A monovacancy adjacent to substitutional N (VGe–NGe) in germanium-I (at the measured lattice, charge 0, spin 1/2, about Cs symmetry, nucleus: Ge with 4 Ge at 2.45 to 2.46 Å, 4.13 Å from the atom with the most spin) was studied in DD-PBE0 on HSE06 geometries (remark: probably depends on the cell's size; sensitive to the k-mesh), where its N↑ − N↓ in the atom's Voronoi cell equals 0.033 electrons.
Within r2SCAN on HSE06 geometries, B on Si's site next to interstitial Ni in diamond cubic Si [Fd-3m] (charge 0, spin 1/2, about Cs symmetry, nucleus: B with 4 Si at 2.07 to 2.17 Å and 1 Ni at 2.10 Å, part of the defect, 2.1 Å from the atom with the most spin) (remark: another electronic state than HSE06's) is found to have a N↑ − N↓ in the atom's Voronoi cell of 0.009 electrons.
O at an interstitial site adjacent to a Ti-for-Si substitution (O_{i}–Ti_{Si}) in 4H-silicon carbide (4H polytype, charge +1, spin 1/2, on the quasi-cubic site of Si, about Cs symmetry, nucleus: Si with 4 C at 1.87 to 1.91 Å, 4.75 Å from the atom with the most spin) was studied in hybrid DFT (HSE06), where its N↑ − N↓ in the atom's Voronoi cell equals 0.014 electrons, its s-projected spin magnetization within the atom's PAW sphere equals 0.002 electrons, its l = 1 component of the spin population in the atom's PAW sphere equals 0.009 electrons and its atomic d spin population ρ_d (PAW sphere) equals 0.002 electrons.
An Y-for-Hf substitution adjacent to a Ti-for-Hf substitution (YHf–TiHf) in hafnium oxide (HfO2) [Pca21, orthorhombic] (charge 0, spin 1/2, about C1 symmetry, nucleus: Hf with 7 O at 2.04 to 2.22 Å, 3.19 Å from the atom with the most spin) was studied in PBEsol on HSE06 geometries (remark: a lower, rearranged state exists; the electron may be partly the host's own), where its N↑ − N↓ in the atom's Voronoi cell equals -0.003 electrons.
Within hybrid DFT (HSE06), a Hf-for-Ga substitution (HfGa) in zinc-blende gallium phosphide (charge -1, spin 1, about C3v symmetry, nucleus: Ga with 4 P at 2.35 to 2.36 Å, 7.73 Å from the atom with the most spin, mean of 6 alike) is found to have a N↑ − N↓ in the atom's Voronoi cell of 0.005 electrons, a s-projected spin magnetization within the atom's PAW sphere of 0.001 electrons, a l = 1 component of the spin population in the atom's PAW sphere of 0.001 electrons and an atomic d spin population ρ_d (PAW sphere) of 0.001 electrons.
Within PBEsol on HSE06 geometries, a Si-for-Al substitution adjacent to a Si-for-Al substitution (SiAl–SiAl) in theta-alumina (charge +1, spin 1/2, on the Al site with 4 O at a mean 1.77 Å and the Al site with 4 O at a mean 1.77 Å, about Cs symmetry, nucleus: Si with 4 O at 1.67 to 1.73 Å, part of the defect and with the most spin, mean of 2 alike) (remark: this charge is never the stable one) is found to have a N↑ − N↓ in the atom's Voronoi cell of 0.249 electrons.
Within PBEsol on HSE06 geometries, Ir on Ga's site in InGaZnO4 [P2/m] (Ga and Zn ordered in rows, charge 0, spin 1, about Cs symmetry, nucleus: Ir with 5 O at 2.02 to 2.10 Å, part of the defect and with the most spin) is found to have a N↑ − N↓ in the atom's Voronoi cell of 1.295 electrons.
F at an interstitial site adjacent to a Nb-for-Zr substitution (F_{i}–Nb_{Zr}) in baddeleyite (zirconia) (charge -2, spin 1, about C1 symmetry, nucleus: Zr with 7 O at 2.08 to 2.25 Å, 3.51 Å from the atom with the most spin) was studied in r2SCAN on HSE06 geometries, where its N↑ − N↓ in the atom's Voronoi cell equals 0.010 electrons.
B on Si's site next to a vacancy of O in HfSiO4 [I41/amd] (charge +2, spin 1/2, about Cs symmetry, nucleus: Hf with 8 O at 2.10 to 2.26 Å, 4.15 Å from the atom with the most spin, mean of 2 alike) was studied in r2SCAN on HSE06 geometries, where its N↑ − N↓ in the atom's Voronoi cell equals -0.002 electrons.
An In-for-Ga substitution adjacent to a Be-for-Ga substitution (InGa–BeGa) in monoclinic gallium oxide (charge +1, spin 1, on the Ga site with 4 O at a mean 1.84 Å and the Ga site with 6 O at a mean 2.00 Å, about C1 symmetry, nucleus: Ga with 4 O at 1.82 to 1.93 Å, 3.2 Å from the atom with the most spin) was studied in hybrid DFT (HSE06), where its N↑ − N↓ in the atom's Voronoi cell equals -0.007 electrons, its s-projected spin magnetization within the atom's PAW sphere equals -0.004 electrons, its l = 1 component of the spin population in the atom's PAW sphere equals -0.008 electrons and its atomic d spin population ρ_d (PAW sphere) equals 0.003 electrons.
As on Ga's site next to a vacancy of Ga in zinc-blende GaAs [F-43m] (charge -2, spin 1/2, about Cs symmetry, nucleus: Ga with 4 As at 2.44 to 2.49 Å, 10.07 Å from the atom with the most spin) was studied in PBEsol on HSE06 geometries, where its N↑ − N↓ in the atom's Voronoi cell equals 0.009 electrons.
A P vacancy adjacent to a C-for-P substitution (VP–CP) in cubic indium phosphide [F-43m, cubic] (charge +1, spin 1/2, about Cs symmetry, nucleus: In with 3 P at 2.53 to 2.54 Å, with the most spin) was studied in DD-PBE0 on HSE06 geometries (remark: this charge is never the stable one), where its N↑ − N↓ in the atom's Voronoi cell equals 0.267 electrons.